formula & symmetry & functional & remark & me* [m_0] \\
\hline
Cu₂CrS₄ & P4̄2m & LDA & doubtful: the gap is so narrow that the bands may be inverted & 1.68 \\